Calculated properties

harmonic transition-state theory on optB88-vdW//rev-vdW-DF2 gives the CCH2CHCCCHCHC + O → CCHCHCCCHCHC + OH reaction with all species adsorbed on Ir(100) (remark: the same calculation in rev-vdW-DF2 missed its lab check on barriers; a much lower path may exist) a lg(k_f/s⁻¹) at 200 °C, site-normalised, unit coverages of 1.2, a lg(k_f/s⁻¹) at 300 °C, site-normalised, unit coverages of 3.4, a lg(k_f/s⁻¹) at 400 °C, site-normalised, unit coverages of 4.9 and a log10 of the reverse reaction rate per site in s⁻¹ at unit coverages and 300 °C of 1.8.

harmonic transition-state theory on r2SCAN+rVV10//rev-vdW-DF2 gives the reaction Rh(acac)(CO)2* → Rh(CH3C(O)CHC(CH2)O)(CO)2* + H* on Rh(211) precovered with 7.3 CO per nm² (1.78 nm² cell, acac: acetylacetonate) (remark: the same calculation in rev-vdW-DF2 missed its lab check on clean surfaces' barriers; the barrier may be too high, as the path starts above the reactants' lowest state; the slab's lower magnetic state isn't used; may be too fast, as any rise to the separated fragments isn't counted) a log10 of the forward rate constant in s⁻¹ at 200 °C of 8.3, a log10 of the forward rate constant in s⁻¹ at 300 °C of 9.0, a log10 of the forward rate constant in s⁻¹ at 400 °C of 9.4 and a log10 γ (reaction probability per gas-phase collision with the surface, no blocking by the layer, 300 °C) of 0.0.